With RPBE//rev-vdW-DF2, we obtain for Ta(CH3OH)(CH3O)2(NH)/ε-TaN(10-11) (N-terminated surface) (remark: the same calculation in rev-vdW-DF2 missed its lab check) a ΔEf (vs. Ta(s), CH4(g), H2O(g), NH3(g), H2(g)) of -0.21 eV. Calculations on an interstitial N2 molecule in 3:2:1 amorphous In-Ga-Zn oxide (ratio In:Ga:Zn) (site: beside a void, form at q = 0: N2 molecule, metal bonds: none on either N, EC − EF = 0 eV, reference: N2(g)) with r2SCAN (remark: a learned potential made the glass; not checked against measurements; without dispersion; one site in one model) yield a charged-state formation energy (q = 0) of 0.31 eV. With r2SCAN+rVV10//rev-vdW-DF2, we obtain for atomic O adsorbed on Ir(111) precovered with 1.2 (MeCp) per nm² (1.61 nm² surface supercell) (remark: the same calculation in rev-vdW-DF2 missed its lab check on clean surfaces) a formation energy (reference species: H2O(g), H2(g)) of 0.41 eV. Calculations on Ni(CO)3 adsorbed on the NiSi (010) facet terminated by nickel and silicon (b axis shortest, c axis longest) with optB88-vdW//rev-vdW-DF2 (remark: the same calculation in rev-vdW-DF2 missed its lab check) yield a formation energy w.r.t. Ni(s) + CH4(g) + H2O(g) + H2(g) of 4.04 eV. With optB88-vdW//rev-vdW-DF2, we obtain for adsorbed AlFI3 on Al-terminated Al3Ti(110) (remark: the same calculation in rev-vdW-DF2 missed its lab check) a formation energy w.r.t. Al(s) + HF(g) + HI(g) + H2(g) of -6.60 eV. Calculations on CH3C(CH2)N adsorbed on the Mo(111) surface with rev-vdW-DF2 (remark: this method missed its lab check) yield a formation energy w.r.t. CH4(g) + NH3(g) + H2(g) of 1.23 eV. With HSE06, we obtain for chlorine incorporated in place of oxygen in an amorphous oxide of In, Ga and Zn in the atomic ratio 2:2:1 (O site, originally CN = 3 with r(O–In) = 2.04, 2.06, 2.07 Å, EC − EF = 0, w.r.t. ½Cl2 and ½O2) (remark: a learned potential made the glass; not checked against measurements; one site in one model) a charged-state formation energy (q = +1) of 2.67 eV and a charged-state formation energy (q = -1) of 4.10 eV. With RPBE//rev-vdW-DF2, we obtain for CH3CH2CH* on the Mo/N-terminated β-Mo2N(001) surface (remark: the same calculation in rev-vdW-DF2 missed its lab check) a formation energy (reference species: CH4(g), H2(g)) of 2.82 eV. With optB88-vdW//rev-vdW-DF2, we obtain for SiCl3 adsorbed on Rh(111) (remark: the same calculation in rev-vdW-DF2 missed its lab check) a formation energy w.r.t. HCl(g) + SiH4(g) + H2(g) of -4.27 eV. Calculations on Al(hfac) adsorbed on Ru(0001) (hfac: hexafluoroacetylacetonate) with optB88-vdW//rev-vdW-DF2 (remark: the same calculation in rev-vdW-DF2 missed its lab check) yield a ΔEf (vs. Al(s), H2O(g), CH4(g), HF(g), H2(g)) of 5.34 eV. Calculations on adsorbed TaH on Si-terminated TaSi2(10-12) with optB88-vdW//rev-vdW-DF2 (remark: the same calculation in rev-vdW-DF2 missed its lab check; the surface itself rearranges) yield a formation energy with respect to solid Ta and gas-phase H2 of 0.33 eV. With HSE06 (relaxed in HSE06), we obtain for amorphous indium gallium zinc oxide (In:Ga:Zn = 2:1:1 in atomic ratio) with interstitial oxygen (peroxide dumbbell when relaxed at charge 0, O–Ga 2.01 Å and O–In 2.18 Å at one end, O–In 2.20/2.21/2.60 Å at the other, εF at CBM, vs. ½O2) (remark: a learned potential made the glass; not checked against measurements, and a related check on crystals missed; one site in one model) a charged-state formation energy (q = 0) of 0.95 eV, a charged-state formation energy (q = -1) of 0.55 eV and a charged-state formation energy (q = -2) of -0.32 eV. With r2SCAN, we obtain for fluorine incorporated in place of oxygen in an amorphous oxide of In, Ga and Zn in the atomic ratio 2:1:3 (for EF at the conduction band minimum and ½F2 and ½O2 reservoirs, at the oxygen site formerly bound to zinc at 1.98 and 2.02 Å and indium at 2.07 and 2.23 Å) (remark: a learned potential made the glass; not checked against measurements; one site in one model; in a larger cell the conduction band may take its electrons; includes a lasting rearrangement of the glass) a charged-state formation energy (q = -1) of 1.98 eV. With DD-PBE0, we obtain for self-trapped holes (a peroxide at charge +2) in amorphous In-Ga-Zn oxide (In:Ga:Zn = 1:2:1) (on atoms within a few Å of an O site at the top of the valence band, originally bonded to Ga at 1.92 Å, Zn at 1.92 Å, Zn at 1.95 Å, In at 2.41 Å, Fermi level at the conduction band minimum, against the perfect film) (remark: a learned potential made the glass; not checked against measurements, and a related check on crystals missed; a single hole may be bound too weakly; one site in one model; includes a lasting rearrangement of the glass) a charged-state formation energy (q = +1) of 2.08 eV. With RPBE//rev-vdW-DF2, we obtain for adsorbed SiClI2 on Si-terminated NbSi2(10-12) (remark: the same calculation in rev-vdW-DF2 missed its lab check) a formation energy relative to HCl(g), SiH4(g), HI(g) and H2(g) of -2.20 eV. With RPBE//rev-vdW-DF2, we obtain for HCO* on γ-TiAl(110) with Al termination (remark: the same calculation in rev-vdW-DF2 missed its lab check; some starts fell apart, so it may be short-lived) a formation energy w.r.t. CH4(g) + H2O(g) + H2(g) of 1.69 eV. With optB88-vdW//rev-vdW-DF2, we obtain for B2 adsorbate on Ni-terminated δ-Ni2Si(100) (lattice axes b < a < c) (remark: the same calculation in rev-vdW-DF2 missed its lab check) a formation energy (reference species: BH3(g), H2(g)) of -0.76 eV. Calculations on substitutional Cl on the O site in amorphous In-Zn-O (In:Zn = 2:1) (O site with original O–In bond lengths of 2.05, 2.10, 2.20 and 2.34 Å, EF at the CBM, referenced to ½Cl2 and ½O2) with r2SCAN (remark: a learned potential made the glass; not checked against measurements; one site in one model; in a larger cell the conduction band may take its electrons; includes a lasting rearrangement of the glass) yield a charged-state formation energy (q = -1) of 4.10 eV. Calculations on CH2CHCH adsorbed on Si-terminated IrSi(011) (axes b < a < c) with optB88-vdW//rev-vdW-DF2 (remark: the same calculation in rev-vdW-DF2 missed its lab check) yield a formation energy (reference species: CH4(g), H2(g)) of 2.40 eV. With rev-vdW-DF2, we obtain for adsorbed CH2OH on Si-terminated Mo5Si3(110) (remark: this method missed its lab check) a formation energy w.r.t. CH4(g) + H2O(g) + H2(g) of 0.87 eV. With HSE06, we obtain for F on O's site in amorphous In-Ga-Zn oxide (In:Ga:Zn = 1:3:6) (mean over 3 sites with 1 Ga + 1 Zn around the defect's anion, Fermi level at the conduction band minimum, against ½F2 and ½O2) (remark: a learned potential made the glass; not checked against measurements; some of its traps are shallow in r2SCAN, and may ionise in a larger cell) a charged-state formation energy (q = -1) of 0.55 eV. Calculations on SiHOC(CH3)(CHC(CH3)(O)) adsorbed on Si-terminated MnP-type RhSi(011) (axes b < a < c) with r2SCAN+rVV10//rev-vdW-DF2 (remark: the same calculation in rev-vdW-DF2 missed its lab check) yield a formation energy relative to CH4(g), H2O(g), SiH4(g) and H2(g) of 2.50 eV. With r2SCAN+rVV10//rev-vdW-DF2, we obtain for CCCC on Al/Co-terminated CoAl(110) (remark: the same calculation in rev-vdW-DF2 missed its lab check; the slab's lower magnetic state isn't used) a formation energy (reference species: CH4(g), H2(g)) of 6.96 eV. With r2SCAN, we obtain for a neutral N vacancy in NbN (P-6m2) (remark: not checked against measurements) a formation energy referenced to N2 of 4.62 eV.